β-Ga2O3 (space group C2/m), C on O's site next to F on O's site, charge 0, spin 1/2, on the O site with 3 Ga at a mean 1.91 Å and the O site with 3 Ga at a mean 1.87 Å, about C1 symmetry, nucleus: O with 3 Ga at 1.84 to 1.95 Å, 2.81 Å from the atom with the most spin
functional: r2SCAN on HSE06 geometries
remark: this charge is never the stable one
¹⁷O NQCC: 6.32 MHz
N↑ − N↓ in the atom's Voronoi cell: 0.047 electrons

alpha-quartz SiO2 (space group P3221), Au on Si's site, charge +1, spin 1, about C1 symmetry, nucleus: O with 2 Si at 1.60 to 1.62 Å, 4.21 Å from the atom with the most spin
functional: r2SCAN on HSE06 geometries
¹⁷O NQCC: -4.51 MHz
N↑ − N↓ in the atom's Voronoi cell: 0.049 electrons

m-HfO₂, N–Si defect pair (NO–SiHf), charge 0, spin 1/2, on the O site with 4 Hf at a mean 2.20 Å, about C1 symmetry, nucleus: O with 1 Si at 1.65 Å and 2 Hf at 2.07 to 2.16 Å, 2.65 Å from the atom with the most spin
functional: r2SCAN on HSE06 geometries
remark: this charge is never the stable one
¹⁷O NQCC: -2.42 MHz
N↑ − N↓ in the atom's Voronoi cell: 0.019 electrons

HfZrO4 (space group Pc), Cu on Hf's site, polar orthorhombic phase, Hf and Zr in alternate (001) planes, charge +2, spin 3/2, about C1 symmetry, nucleus: O with 2 Zr at 2.09 Å, 1 O at 2.19 Å and 1 Hf at 2.65 Å, 3.56 Å from the atom with the most spin
functional: r2SCAN on HSE06 geometries
remark: a lower, rearranged state exists
¹⁷O NQCC: -9.39 MHz
N↑ − N↓ in the atom's Voronoi cell: 0.594 electrons

α-Al₂O₃, Sb incorporated on the Al sublattice (SbAl), charge +1, spin 1/2, about C3 symmetry, nucleus: O with 4 Al at 1.84 to 2.00 Å, 4.2 Å from the atom with the most spin, mean of 3 alike
functional: PBEsol on HSE06 geometries
remark: this charge is never the stable one; the sign means little, as η is near 1
¹⁷O NQCC: 1.98 MHz

monoclinic ZrO2 (space group P21/c), Ti on Zr's site, charge +1, spin 1/2, about C1 symmetry, nucleus: O with 3 Zr at 2.16 to 2.24 Å and 1 Ti at 2.29 Å, 2.85 Å from the atom with the most spin
functional: r2SCAN on HSE06 geometries
remark: a lower, rearranged state exists
¹⁷O NQCC: -1.61 MHz
N↑ − N↓ in the atom's Voronoi cell: 0.020 electrons

HfSiO₄ (space group I4₁/amd), N–vacancy defect pair (NO–VO), charge +2, spin 1/2, about Cs symmetry, nucleus: O with 1 Si at 1.63 Å and 2 Hf at 2.12 to 2.30 Å, 2.71 Å from the atom with the most spin, mean of 2 alike
functional: DD-PBE0 on HSE06 geometries
remark: the sign means little, as η is near 1
¹⁷O NQCC: -2.80 MHz

bixbyite In₂O₃ (space group Ia-3), O–O defect pair (Oᵢ–Oᵢ), charge +1, spin 1/2, about C1 symmetry, nucleus: O with 1 O at 1.33 Å and 2 In at 2.20 to 2.31 Å, part of the defect and with the most spin
functional: r2SCAN on HSE06 geometries
¹⁷O NQCC: 13.7 MHz
N↑ − N↓ in the atom's Voronoi cell: 0.519 electrons

wurtzite ZnO (space group P63mc), N on O's site, charge +1, spin 1, about C1 symmetry, nucleus: O with 4 Zn at 1.96 to 1.99 Å, 3.15 Å from the atom with the most spin
functional: r2SCAN on HSE06 geometries
remark: this charge is never the stable one
¹⁷O NQCC: -0.84 MHz
N↑ − N↓ in the atom's Voronoi cell: 0.046 electrons

anatase TiO₂ (space group I4₁/amd), Fe incorporated on the Ti sublattice (FeTi), charge +1, spin 3/2, about D2d symmetry, nucleus: O with 3 Ti at 1.88 to 1.99 Å, 4.21 Å from the atom with the most spin, mean of 4 alike
functional: r2SCAN on HSE06 geometries
remark: a lower, rearranged state exists
¹⁷O NQCC: -1.36 MHz
N↑ − N↓ in the atom's Voronoi cell: -0.005 electrons

MgO, O interstitial (Oᵢ), charge +1, spin 1/2, about C2h symmetry, nucleus: O with 1 O at 1.32 Å and 3 Mg at 1.95 to 2.12 Å, part of the defect and with the most spin, mean of 2 alike
functional: HSE06 hybrid DFT
remark: the sign means little, as η is near 1
¹⁷O NQCC: 14.6 MHz
η: 0.99

ZrSiO₄ (space group I4₁/amd), vacancy on the Zr sublattice (VZr), charge -3, spin 1/2, about Cs symmetry, nucleus: O with 1 Si at 1.63 Å and 2 Zr at 2.13 to 2.32 Å, 2.86 Å from the atom with the most spin, mean of 2 alike
functional: r2SCAN on HSE06 geometries
remark: this charge is never the stable one; the state is in doubt; the sign means little, as η is near 1
¹⁷O NQCC: 2.66 MHz

InGaZnO₄ (space group P2/m), Sn–vacancy defect pair (SnGa–VZn), Ga and Zn ordered in rows, charge 0, spin 1/2, about C1 symmetry, nucleus: O with 1 Zn at 2.01 Å and 3 In at 2.14 to 2.18 Å, 2.72 Å from the atom with the most spin
functional: PBEsol on HSE06 geometries
remark: this charge is never the stable one; the sign means little, as η is near 1
¹⁷O NQCC: 0.72 MHz